Simulation summary

| crystal | symmetry | method | mh* (harmonic average over directions) [m0] |
|---|---|---|---|
| KSbS2 | P-3m1, #164 | WC | 0.956 |